DFT results

| Crystal | Symmetry | Case | Method | Result |
|---|---|---|---|---|
| chalcopyrite BeSnAs2 | I-42d | - | GGA-PBEsol | min. optical phonon freq. at Γ (imag. as negative) 75.47 cm-1; directionally averaged lattice thermal conductivity κL at room temperature 22.73 W/mK; phonon thermal conductivity perpendicular to the c-axis at room temperature 23.20 W/mK; c-axis κ_lat at room temperature 21.77 W/mK; mean κ_lat of the monoisotopic crystal at room temperature 23.88 W/mK |
| CsCu2BiCl6 | R-3 | uniaxial strain ∥ [0001]: -1% | LDA | theoretical E_gap 1.96 eV |